Simulation summary

At the r2SCAN meta-GGA level, BiRhNa (P4/nmm, No. 129) shows a magnetic moment of 0.00 μB per atom.
At the r2SCAN+rVV10 level, a L-SbOF(201) slab (Pnma, No. 62) shows a surface energy of 0.30 J/m².
At the r2SCAN+rVV10 level, an IrSc$_3$O(110) slab (Cmcm, No. 63) shows a surface energy of 1.60 J/m².
At the r2SCANh level, Cd$_8$Ag$_{16}$Si$_7$CS$_{32}$ (Cm, No. 8) shows a calculated band gap with spin-orbit coupling of 2.06 eV, a density of 4.58 g/cm³ and an energy above competing phases of 32 meV/atom.
At the r2SCAN meta-GGA level, Ga$_2$CaH$_2$ (P$\bar{3}$m1, No. 164) shows a shear modulus of 46 GPa and a Young's modulus of 107 GPa.
According to r2SCAN meta-GGA, SnLa$_8$Sr$_2$Si$_5$O$_{26}$ (P1, No. 1) has a magnetic moment of 0.00 μB per atom.
At the r2SCAN meta-GGA level, the point defect Fe$_\text{i}$ in CoSi$_4$ (I4/mmm, No. 139) shows a binding energy of one added Fe atom of 1.20 eV, a volume that one added Fe atom takes up of 2.9 Å³ and a change of the cell's net moment with one Fe atom added of 0.00 μB.
At the r2SCAN meta-GGA level, Ti2Cr2C3 (C2/m) shows a bulk modulus of 197 GPa.
At the r2SCAN meta-GGA level, Ta3Hg2N (P4132) shows a bulk modulus of 217 GPa.
At the r2SCAN meta-GGA level, IrTi$_3$O (Cmcm, No. 63) shows a density of 8.71 g/cm³, an energy above competing phases of 0 meV/atom, a cohesive energy of 6.40 eV/atom and a states at Fermi level of 0.66 per eV per atom.
According to r2SCAN meta-GGA, the (211) surface of V2ReOs (Fm-3m) has a surface energy of 3.42 J/m².
At the r2SCAN+rVV10 level, a Zr$_3$SiO(132) slab (Cmcm, No. 63) shows a surface energy of 2.13 J/m².
At the r2SCAN+rVV10 level, MgB$_2$C$_2$ (Pnnm, No. 58) shows a volume of 9.1 Å³ per atom.
According to r2SCAN+rVV10, an In$_2$Te(0001) slab (P$\bar{3}$m1, No. 164) has a surface energy of 0.46 J/m².
According to r2SCAN+rVV10, CuC$_2$N$_4$H$_3$ (P2$_1$/c, No. 14) has a formation energy of -0.03 eV per atom.
According to r2SCAN+rVV10, ZnSnF4 (Pnna) has a formation energy of -2.51 eV per atom.
According to HSE06 hybrid DFT, Zn$_2$GeSe$_4$ (I$\bar{4}$, No. 82) has a calculated least direct gap of 2.04 eV, a calculated band gap with spin-orbit coupling of 1.90 eV, a density of 5.09 g/cm³ and an energy above competing phases of 28 meV/atom.
According to DFT (PBEsol), InNiEr (P$\bar{6}$2m, No. 189) has a formation energy of -0.55 eV per atom.
According to r2SCAN meta-GGA, TiMg$_2$O$_4$ (I4/mmm, No. 139) has a magnetic moment of 0.00 μB per atom.
According to r2SCAN meta-GGA, an InScTe$_3$(10$\bar{1}$7) slab (R3m, No. 160) has a surface energy of 0.38 J/m².
At the r2SCAN meta-GGA level, CuRu$_{47}$Co$_{16}$ (Cm, No. 8) shows a magnetic moment of 0.00 μB per atom.
At the HSE06 hybrid DFT level, AgLiO (I4/mmm, No. 139) shows a formation energy of -1.03 eV per atom.
According to r2SCAN meta-GGA, a Ga$_2$Y$_5$Sb$_2$(100) slab (Cmce, No. 64) has a work function of 4.15 eV.
At the r2SCAN meta-GGA level, the (10-11) surface of Hf2NbMn8Al (P3m1) shows a surface energy of 2.14 J/m².
According to r2SCAN meta-GGA, tetragonal spinel Zn$_2$GeO$_4$ has a formation energy of -1.75 eV per atom.
At the r2SCAN meta-GGA level, the neutral point defect V$_\text{Tb}$ in SnIr$_2$Tb$_2$ (C2/c, No. 15) (Tb-rich) shows a formation energy of 3.48 eV.
At the r2SCAN meta-GGA level, Ga$_7$Mg$_8$Ag$_{16}$SbF$_{56}$ (C2/m, No. 12) shows a density of 5.18 g/cm³, an energy above competing phases of 18 meV/atom and a cohesive energy of 4.02 eV/atom.
At the r2SCAN meta-GGA level, a TaO$_2$(001) slab (P2$_1$/c, No. 14) shows a surface energy of 1.32 J/m².
At the r2SCAN meta-GGA level, Sn$_{16}$Cu$_{19}$ (P1, No. 1) shows a volume of 17.7 Å³ per atom.
At the r2SCAN meta-GGA level, CuGdGe (P6$_3$/mmc, No. 194) (remark: the magnetic order is undecided) shows a magnetic moment of 2.36 μB per atom.
At the Boltzmann equation in PET-MAD, on a structure that the potential relaxed and DFT didn't level, Ba3InAs3 (Pnma) (temperature: 300) shows a share of the lattice thermal conductivity that is tunnelling between modes at 300 K by the Boltzmann equation in a learned potential of 13.90 %, a share of the heat-carrying phonons' scattering that is by four-phonon collisions at 300 K by the Boltzmann equation in a learned potential of 8.7 %, a free path beyond which half of the heat is carried at 300 K by the Boltzmann equation in a learned potential of 13.5 nm, a lattice thermal conductivity along a at 300 K by the Boltzmann equation in a learned potential of 0.60 W/(m K), a lattice thermal conductivity along b at 300 K by the Boltzmann equation in a learned potential of 1.66 W/(m K) and a lattice thermal conductivity along c at 300 K by the Boltzmann equation in a learned potential of 0.67 W/(m K).
At the HSE06 hybrid DFT level, AlZnLa$_3$S$_7$ (P6$_3$, No. 173) shows a calculated least direct gap of 3.50 eV, a calculated band gap with spin-orbit coupling of 3.27 eV, a density of 4.37 g/cm³ and an energy above competing phases of 19 meV/atom.